First-principles data

According to r2SCAN+rVV10, V<sub>3</sub>RhS<sub>8</sub> (C2, No. 5) has a states at the Fermi level per eV per atom of its element (Rh 4d) of 0.006, a states at the Fermi level per eV per atom of its element (V 3d) of 0.057 and a states at the Fermi level per eV per atom of its element (S 3p) of 0.012.
According to r2SCAN+rVV10 shifted to the HSE06 gap, BePH3 (C2) has a refractive index at 589 nm (perpendicular to the ab plane) of 1.76, a refractive index at 589 nm (along a) of 1.89 and a refractive index at 589 nm (along b) of 1.92.
According to DFT (r2SCAN), MgNiSi2 (Cmcm) has a plasma frequency of 4.67 eV, a rms Fermi velocity of 6.42 ×10⁵ m/s, a resistivity times mean free path of 16.9 ×10⁻¹⁶ Ω m², a lowest plasma frequency of 4.28 eV, a highest plasma frequency of 5.03 eV and a resistivity times mean free path along best axis of 14.7 ×10⁻¹⁶ Ω m².
According to DFT (r2SCAN), Al<sub>3</sub>PtRh<sub>2</sub>Zr<sub>3</sub> (P-62m, No. 189) has an interband ε2 (3 eV) of 16 and an interband ε2 (5 eV) of 10.
According to r2SCAN+rVV10, Mo<sub>2</sub>WSe<sub>6</sub> (P3m1, No. 156) has an electron mass (in the ab plane) of 0.66 m_e and an electron mass (along c) of 0.95 m_e.
At the r2SCAN+rVV10 level, Y2NiSb4 (P-4m2) shows a colour CIELAB (L*) of 74, a colour CIELAB (a*) of 8, a colour CIELAB (b*) of 10 and a colour CIELAB (C*) of 13.
According to DFT (r2SCAN), Zr6MoBi2 (P-62m) has a states at the Fermi level of 0.59 per eV per atom.
According to DFT (r2SCAN), Ca3Mg7Al2 (R-3m) has a reflectance (450 nm) of 72 %, a reflectance (550 nm) of 72 %, a reflectance (633 nm) of 71 % and a reflectance (650 nm) of 71 %.